Crystal & Space group & Case & Functional & Remark & ²³Na isotropic hyperfine coupling constant [MHz] & ²³Na dipolar hyperfine coupling T (A∥ = a$_{iso}$ + 2T) [MHz] \\
\hline
tetragonal SrTiO$_{3}$ & - & complex formed by Sr-site Na and Sr-site Na, charge -1, spin 1/2, about C1 symmetry, nucleus: Na with 8 O at 2.54 to 2.85 Å, part of the defect, 2.83 Å from the atom with the most spin & HSE06 & this charge is never the stable one; some of the distortion may be the host's own; the isotropic part lacks core polarization & -2.17 & 0.81 \\
MgO & - & complex formed by Mg-site Na and a vacant Mg site, charge 0, spin 3/2, about Cs symmetry, nucleus: Na with 6 O at 2.21 to 2.25 Å, part of the defect, 2.25 Å from the atom with the most spin & PBEsol on HSE06 geometries & the isotropic part lacks core polarization & -3.14 & -0.35 \\
quartz (SiO$_{2}$) & #154 & complex formed by Si-site B and Na in an interstitial position, charge -1, spin 1/2, about C1 symmetry, nucleus: Na with 6 O at 2.14 to 2.49 Å, part of the defect, 3.02 Å from the atom with the most spin & DD-PBE0 on HSE06 geometries & this charge is never the stable one; the isotropic part lacks core polarization & 4.39 & 0.54 \\